Simulation summary

low-density amorphous structure of InGaZnO4 at 4.75 grams per cubic centimetre, O vacancy (charge +1; the missing O was bonded to 2 In, 1 Ga and 1 Zn; nearest metals Ga at 2.1 Å, In at 2.1 Å, Zn at 2.6 Å, In at 2.6 Å and Zn at 3.5 Å)
functional: r2SCAN
remark: not checked against measurements; a learned potential made the glass; this form is never the stable one in HSE06
root-mean-square width of the entire electron spin resonance spectrum arising from indium, gallium and hydrogen hyperfine interactions: 208.8 mT
rms width of the whole ESR spectrum from In, Ga and H hyperfine coupling with the dominant nucleus omitted: 33.9 mT
PR_spin (fraction of cell, ≈170 atoms): 0.067